Computed values

Crystal  Symmetry  Case  Functional  Remark  Result
Hf₂MoN₃  P-6m2, No. 187  neutral Hf on the Mo site, 48-site supercell, all Δμ = 0 relative to the elemental phases  r²SCAN  doubtful  E_f -4.6 eV
KB₂TaO₆  Pmn2₁, No. 31  neutral vacant B site, supercell of 40 atoms  DD-r2SCANH  doubtful  theoretical maximum gap around the Fermi energy 3.656 eV
BTO  P2₁/m, No. 11  (001) facet, slab thickness = 12.6 Å  vdW-DF2  -  valence band maximum below the vacuum level 5.6 eV
HfZr5P6  C2/m  Ta substituting for Zr (site 3 of 3), 1 in 15  HSE  -  DOS within ~0.4 eV of EF 0.427 states/eV per atom
InAl₂As₂Sb  I-4m2, No. 119  -  HSE03  -  theoretical bandgap energy 1.2 eV
V₅Ir  Cmmm, No. 65  (100) facet, slab thickness = 8.5 Å  vdW-DF2  -  WF 5.0 eV
W₄PtCuAl₁₀  I4/mmm, No. 139  -  r2SCAN+SOC  -  DOS within ~0.4 eV of EF 0.290 states/eV per atom
B1 tantalum monocarbide  -  substitutional Ge impurity at the C site, 1/27 substitution  GGA-PBEsol  -  DOS within ~0.4 eV of EF 0.314 states/eV per atom